Compound; Symmetry; Case; Method; Remark; Result
CrB-type manganese monoboride; -; C substituting for B (C_B), with 12.5% carbon; PBEsol; -; "density of states within about 0.4 eV of the Fermi level 0.634 states/eV per atom; spin polarisation near the Fermi level 17.07 %; net spin moment of the cell 13.04 μB; largest spin moment on one atom 1.672 μB"
Sc6IrAg5; C2/m; neutral Ir-on-Ag antisite (site 2 of 3), 36-atom cell; r2SCAN; -; density of states within about 0.4 eV of the Fermi level 0.702 states/eV per atom
trigonal Cu2Fe2Zr3P4; P-3m1, No. 164; Hf substituting for Zr (Hf_Zr) (next to 6 Cu and 6 P), sublattice concentration 1/9; SOGGA11; -; density of states within about 0.4 eV of the Fermi level 0.577 states/eV per atom
tetragonal CoIrSi; P4/nmm, No. 129; -; vdW-DF; -; density of states within about 0.4 eV of the Fermi level 1.121 states/eV per atom
monoclinic LaIBr; P21/m, No. 11; -; r²SCAN+D3(BJ); -; "density of states within about 0.4 eV of the Fermi level 0.652 states/eV per atom; shear modulus (Hill average) 7.84 GPa; Young's modulus (Hill average) 20.32 GPa; Poisson's ratio (Hill average) 0.296"
TaRh2; I41/amd; -; LDA; -; density of states within about 0.4 eV of the Fermi level 0.592 states/eV per atom
hexagonal InPd3; P63/mmc, No. 194; neutral In-on-Pd antisite defect (In_Pd), 24-atom simulation cell; rVV10; -; density of states within about 0.4 eV of the Fermi level 0.475 states/eV per atom
monoclinic IrCaO4; P21/c, No. 14; Ru substituting for Ir (Ru_Ir), sublattice concentration 1/4; PBEsol; -; density of states within about 0.4 eV of the Fermi level 0.664 states/eV per atom
Nb4C2SiSn; P-6m2; neutral Si-on-Sn antisite, 32-atom cell; MS-B86bl; -; density of states within about 0.4 eV of the Fermi level 0.456 states/eV per atom
Hf2VC3; I4/mmm; -; BLYP; -; density of states within about 0.4 eV of the Fermi level 0.423 states/eV per atom
monoclinic NiZr4Si4; C2/m, No. 12; neutral Zr monovacancy (V_Zr) (next to 3 Ni, 6 Si and 5 Zr), 27-atom simulation cell; PBEsol; doubtful: the average over energy may be far from the value at the Fermi level itself, and can even change the other way; density of states within about 0.4 eV of the Fermi level 0.490 states/eV per atom
trigonal molybdenum monophosphide; P3m1, No. 156; As substituting for Mo (As_Mo), sublattice concentration 1/18; optPBE-vdW; -; density of states within about 0.4 eV of the Fermi level 0.425 states/eV per atom
trigonal MoZrSe3Te; P3m1, No. 156; -; LAK; -; density of states within about 0.4 eV of the Fermi level 0.350 states/eV per atom
tetragonal Al3CuRu; I4mm, No. 107; neutral Ru-on-Cu antisite defect (Ru_Cu), 25-atom simulation cell; MS-B86bl; -; density of states within about 0.4 eV of the Fermi level 0.214 states/eV per atom
Ba6Ga5N; R-3c; neutral O interstitial, 24-atom cell; HSE06; doubtful: the average over energy may be far from the value at the Fermi level itself, and can even change the other way; density of states within about 0.4 eV of the Fermi level 0.308 states/eV per atom
monoclinic ordered Zr0.625Ti0.375N; P2/m, No. 10; neutral Ti monovacancy (V_Ti) (site 1 of 3), 32-atom simulation cell; HSE06; -; density of states within about 0.4 eV of the Fermi level 0.259 states/eV per atom